Calculated properties

## Al<sub>3</sub>Co<sub>2</sub>Mn [P4/mmm, #123]
r2SCAN results
real part of the dielectric constant at a wavelength of 633 nm: 1.3
dielectric loss factor ε″ at 633 nm wavelength: 16